Formula & Symmetry & Theory & Result & expt. \\
\hline
CCaN$_2$Th$_2$ & P$\bar{3}$m1 & DFT (r2SCAN) & formation energy -1.20 eV/atom & - \\
AlAsO$_4$ & Cmmm & DFT (PBE) & formation energy -1.91 eV/atom & AlAsO4 (P3121): formation enthalpy = -1431.1 kJ/mol (298.15 K) \\
Cu$_3$Sb$_4$Y$_3$ & I$\bar{4}$3d & DFT (r2SCAN) & magnetic moment 0.00 μB/atom & - \\
Ba$_2$Bi$_2$CsK & P$\bar{3}$m1 & a learned potential, quasi-harmonic to first order, on a structure that the potential relaxed and DFT didn't & mean linear thermal expansion at 300 K by a learned potential 15.9 10⁻⁶/K; mean Grüneisen parameter at 300 K by a learned potential 1.01; thermal pressure coefficient at 300 K by a learned potential 1.02 MPa/K; thermal expansion along a at 300 K by a learned potential 7.9 10⁻⁶/K; thermal expansion along b at 300 K by a learned potential 7.9 10⁻⁶/K; thermal expansion along c at 300 K by a learned potential 31.8 10⁻⁶/K & - \\